- Bi2ZnVO6 (Cm): r2SCAN+U electron density of states mass 0.38 m_e, effective density of conduction states at 300 K 5.9e+18 per cm³, distance to the next conduction band of its spin 0.66 eV, hole mass 6.1 m_e, hole density of states mass 8.9 m_e, effective density of valence states at 300 K 6.6e+20 per cm³